Crystal  System  Theory  Remark  Segregation energy from a substitutional site in bulk TiSi2 (negative if bound) (most stable site) [eV]
Ta on the Ti site at the (011) twin boundary in C54 TiSi2  solute coverage of one atom per 1.13 nm², a < b < c setting  DFT-PBEsol  not checked against measurements  0.07